DFT results

According to harmonic transition-state theory on optB88-vdW//rev-vdW-DF2, the elementary step CH3CH2CH2CH2* → CH3CH2CH2CH* + H* at the Al/Ru-terminated (110) surface of RuAl (remark: the same calculation in rev-vdW-DF2 missed its lab check on barriers) has a log10 of the forward rate constant in s⁻¹ (200 °C) of 11.3, a log10 of the forward rate constant in s⁻¹ (300 °C) of 11.6, a log10 of the forward rate constant in s⁻¹ (400 °C) of 11.8 and a log10 of the backward rate constant in s⁻¹ (300 °C, per site at unit coverages) of 8.6.
At the vdW-DF2 level, O3 adsorbed on bare Cu(110) (coverage 0.93 per nm², intact) (remark: the same calculation in r2SCAN+rVV10 missed its lab check; at best metastable, as a reacted form is lower in r2SCAN+rVV10) shows an adsorption energy (negative if bound) of -3.15 eV.
At the DFT-r2SCAN level, an O atom (bonded to 1 In, 1 Ga and 1 Zn; 3.35 Å from the defect) at an O vacancy with one H 2.1 Å away (charge -1; as H on metal; the missing O was bonded to 1 Ga and 3 Zn; the metals nearest to the vacant site are Ga at 1.5 Å, Zn at 1.7 Å, Zn at 1.8 Å, Zn at 2.0 Å and Zn at 3.3 Å) in amorphous In-Ga-Zn-O (In:Ga:Zn = 1:1:2) (remark: such values missed their lab check; a learned potential made the glass; it may ionize in a larger cell; metals trap two of the electrons, and in HSE06 such forms are almost never as stable as charge +1) shows a quadrupole coupling C_Q of ¹⁷O of 5.57 MHz and a field-gradient asymmetry η of 0.48.
At the DFT-HSE06 level, Ge_{S} in ordered ZnSe0.25S0.75 [P-43m, No. 215] (alloy with an ordered atomic arrangement) (remark: the host's gap may be too narrow) shows a transition level above valence band (+4/+1) of 0.57 eV, a transition level below conduction band (+4/+1) of 2.47 eV, a transition level above valence band (+1/0) of 0.89 eV, a transition level below conduction band (+1/0) of 2.14 eV, a transition level above valence band (0/-1) of 1.88 eV and a transition level below conduction band (0/-1) of 1.16 eV.
According to HISS + one-dimensional multiphonon theory with HSE06 coupling, vanadium (V, which isn't a vacancy) on Sn's site in rutile SnO2 [P42/mnm] (net spin 1 μB at charge 0 and 2 μB at charge -1) (remark: other routes probably dominate; such values missed their lab check badly, and real capture can be far faster) has a direct multiphonon capture cross-section at 300 K (electron capture at charge 0) of 7.4e-22 cm².
At the r2SCAN+rVV10 level, the etch step PF3(g) → F (on 1 Ga) + PF2 (on 1 Ga and 1 N), with the surface's Ga-N formed, and Ga-N parted (PF3 breaking its P-F bond) on clean GaN(10-10) surface (lateral cell size: 0.99 nm²) shows a highest occupied level of the slab (before the step, relative to vacuum) of -5.88 eV, a lowest unoccupied level of the slab (before the step, relative to vacuum) of -3.96 eV and a change in the cell's outward dipole (with the products adsorbed, from the surface before the step) of -0.27 e Å.
According to harmonic transition-state theory on rev-vdW-DF2, H transfer to the surface (Si3H8* → SiH3SiHSiH3* + H*) on the Si-terminated (112) slab of tetragonal WSi2 with a preadsorbed O layer of 12.9 atoms nm⁻² (periodic surface cell of 1.24 square nanometres) (remark: this method missed its lab check on clean surfaces' barriers; the surface itself rearranges; it may split as it lands; may include a further rebuilding of the surface) has a log10 of the forward rate constant in s⁻¹ (200 °C) of -0.5, a log10 of the forward rate constant in s⁻¹ (300 °C) of 1.7 and a log10 of the forward rate constant in s⁻¹ (400 °C) of 3.2.
According to DFT-HSE06, Bi_{B} in cubic BAs [F-43m, No. 216] (spin state with total moment 1 μB for defect charge +1 and 0 μB for defect charge 0) (remark: such barriers missed their lab check, and real ones can be far lower) has a classical capture barrier from the configuration-coordinate curves (hole capture at charge 0) of 1.42 eV.
According to DFT-r2SCAN, Zn2SnO4 (P4122) with Si on 3.12% of the Zn sites (7.7×10²⁰ cm⁻³) (periodic array of neutral dopants, site beside 4 O, at the undoped r2SCAN lattice, site symmetry 2, no spin-orbit coupling) (remark: the same calculation in HSE06 missed its lab check; another form is close in energy, and other methods may prefer it) has a rise of the absorption edge (undoped host with as many electrons in rigid bands) of 1.375 eV, an optical effective mass (undoped host with as many electrons in rigid bands) of 0.471 m_e and a unscreened plasma energy (undoped host with as many electrons in rigid bands) of 2.13 eV.
According to rev-vdW-DF2//r2SCAN+rVV10, the reaction MoCl4* → MoCl3* + Cl* (further dissociation; following MoCl5 → MoCl4* + Cl*; the grafted Mo is bonded to four Ta of the surface) on pristine Ta(110) surface (1.23 nm² simulation cell) (remark: not checked against measurements; other bonds change too; the starting surface has a lower form) has a reaction energy of -0.38 eV.
At the r2SCAN+rVV10 level, the removal of one surface atom as TiF4(g) on fluorinated anatase TiO2(101), with 5.2 terminal F and 5.2 bridging F per nm², after adsorbing 3.4 HF per nm² (in-plane supercell area: 1.16 nm2) (remark: not checked against measurements; a rebuilt layer, which a real surface needn't reach; an upper bound) shows a removal energy (at the easiest site found, with any ligands taken from the surface) of 3.13 eV.
According to DFT (LDA), TiO2 (anatase, 16 f.u.) with Ti partially replaced by 1 Y and 1 V (lowest-energy configuration found, relaxed to zero stress, space group P1, parent anatase axes with a ≤ b, single domain at 0 K and constant strain) (remark: the same calculation in r2SCAN+rVV10 missed its lab check; seems to include a switch that may be irreversible; the cell is polar, so this may be a frozen ferroelectric's response) has a permittivity between fields of ±1 MV/cm (along b) of 102, a polarization induced by 1 MV/cm (along b, in the stiffer sense) of 6.08 μC/cm², an energy density stored at 1 MV/cm (along b, in the stiffer sense) of 2.59 J/cm³, a polarization induced by 1 MV/cm (along b, in the softer sense) of 11.86 μC/cm² and an energy density stored at 1 MV/cm (along b, in the softer sense) of 2.97 J/cm³.
According to DFT-HSE06, W_{i} in ZB GaAs (spin state with total moment 1 μB for defect charge +1 and 0 μB for defect charge 0) has a transition level above valence band (+1/0) of 0.94 eV and a transition level below conduction band (+1/0) of 0.41 eV.
At the DFT-HSE06 level, N on C's site next to O on C's site in 4H-SiC [P63mc] (on the hexagonal site of C and the quasi-cubic site of C, net spin 0 μB at charge +1 and 1 μB at charge 0, in a metastable form at charge +1) (remark: one charge is never the lowest (negative U); from an extrapolated curve; such values missed their lab check) shows a relaxation energy (charge 0, from the geometry of charge +1) of 0.81 eV and a Huang Rhys factor (charge 0, from the geometry of charge +1) of 22.
At the r2SCAN+rVV10 level, SiMe2(NMe2)2 adsorbed on bare Pt(111) (coverage 0.94 per nm², intact) (remark: this method missed its lab check) shows an adsorption energy (negative if bound) of -2.08 eV.
At the ωB97M-V//ωB97X-D3(BJ) level, the product complex of the vapor-phase ligand redistribution RuF5 + BCl3 → RuClF4 + BCl2F (spin quartet) (remark: not checked against measurements) shows an enthalpy at 298 K relative to the separated reactants of -130.2 kJ/mol.
At the harmonic transition-state theory on r2SCAN+rVV10//rev-vdW-DF2 level, the reaction Ru(PhEt)(chd)* → Ru(cyclo[CH2CHCHCHCHCH])(PhEt)* + H* on Ru(10-15) precovered with 5.9 O per nm² (1.69 nm² cell, PhEt: ethylbenzene, chd: 1,3-cyclohexadiene) (remark: the same calculation in rev-vdW-DF2 missed its lab check on clean surfaces' barriers; a bond is so stretched that an adsorbate may be little more than its pieces; the layer rearranges into a higher form than its reference, and a lower one may exist; the search may have missed a lower arrangement of the layer; may be too fast, as any rise to the separated fragments isn't counted) shows a log10 of the forward rate constant in s⁻¹ (200 °C) of 10.8, a log10 of the forward rate constant in s⁻¹ (300 °C) of 11.1 and a log10 of the forward rate constant in s⁻¹ (400 °C) of 11.4.
At the DFT-HSE06 level, the Sn_{Si}-Va_{Si} complex in alpha-quartz SiO2 (net spin moment: 1 μB for charge -1, 0 μB for charge -2, metastable defect configuration for charge -2) (remark: the same atoms are lower as another defect; it has rearranged away from the named sites; one vibration describes it poorly; such values missed their lab check) shows a Huang Rhys factor (charge -1, from the geometry of charge -2) of 45, an effective phonon energy (charge -1, along the -1/-2 configuration coordinate) of 30 meV, a Huang Rhys factor (charge -2, from the geometry of charge -1) of 52, an effective phonon energy (charge -2, along the -1/-2 configuration coordinate) of 33 meV, an emission width at 0 K (electron capture at charge -1) of 0.51 eV and an emission width at 0 K (hole capture at charge -2) of 0.51 eV.
At the optB88-vdW//rev-vdW-DF2 level, HCOO adsorbed on Rh(211) precovered with 9.4 CO per nm² (1.07 nm² cell) (remark: the same calculation in rev-vdW-DF2 missed its lab check on clean surfaces) shows a formation energy (against H2O(g), CH4(g) and H2(g)) of 1.61 eV and a change in adsorption energy from the clean surface (positive if weaker) of 1.05 eV.
At the BEEF-vdW on rev-vdW-DF2 geometries level, an ordered monolayer of the thiol C18H38S (R-SH → RS* + ½ H2, R = octadecyl) on bare CoSi2(111), ending in a Si-Co-Si trilayer (surface density 5.47 molecules per nm², 2 in each cell) (remark: not checked against measurements) shows a reaction energy per molecule (from the uncoated surface and the gas, negative if favourable) of 0.13 eV and a work function of the uncoated surface of 5.36 eV.
According to PBEsol on r2SCAN geometries, dissolved Na in VN [P-6m2] (rich limits set by the pure elements or spontaneous vacancies, ignoring other compounds) (remark: the same calculation in r2SCAN missed its lab check; a structure wasn't relaxed in its final electronic state; this route is in doubt) has an equilibrium activation energy of diffusion by V vacancies, from its most stable site (V-rich) of 6.96 eV and an equilibrium activation energy of diffusion by V vacancies, from its most stable site (N-rich) of 4.20 eV.
According to DFT-HSE06, the Ti_{Zr}-Va_{O} complex in monoclinic ZrO2 [P2_1/c, No. 14] (charge +1, spin 1/2, on the O site with 3 Zr at a mean 2.09 Å, about C1 symmetry, nucleus: O with 2 Zr at 2.00 to 2.12 Å and 1 Ti at 2.11 Å, 2.11 Å from the atom with the most spin) has a principal ¹⁷O hyperfine value (smallest in size) of -0.67 MHz, a principal ¹⁷O hyperfine value (middle in size) of 4.43 MHz, a principal ¹⁷O hyperfine value (largest in size) of 6.96 MHz and a core-polarization part of the isotropic ¹⁷O hyperfine coupling of -0.79 MHz.
According to optB88-vdW on rev-vdW-DF2 geometries, an ordered monolayer of the carboxylic acid C13H26O2 (R-COOH → RCOO* + H*, R = dodecyl, H* on a surface anion) on clean rutile GeO2(110) (remark: not checked against measurements; sensitive to the slab's thickness; a small difference, which magnifies errors; at one density or more, protons moved, so the layer isn't quite the equation's product) has a reaction energy per added molecule (on going from 3.74 to 4.20 per nm², negative if favourable) of -1.6 eV.
At the ωB97M-V/SMD//B3LYP-D4 level, the aqueous cleavage of the Ge-O bond of Ge(GeH3)(OH)2-OGeH3 (a cluster model of germanium's native oxide) by H2O2 (keeping its O-O bond) (3 further explicit waters, etchant at 1 mol/L, associative path) (remark: this method missed its lab check) shows an electronic energy of the reactant complex relative to the separated reactants of -48.5 kJ/mol, an electronic energy of the first transition state relative to the separated reactants (Ge-O forms and 2 H transfers) of 16.5 kJ/mol, an electronic energy of the first intermediate relative to the separated reactants (adduct) of 9.8 kJ/mol, an electronic energy of the second transition state relative to the separated reactants (H transfer) of 12.7 kJ/mol, an electronic energy of the second intermediate relative to the separated reactants (adduct) of -20.0 kJ/mol and an electronic energy of the third transition state relative to the separated reactants (Ge-O breaks) of -18.1 kJ/mol.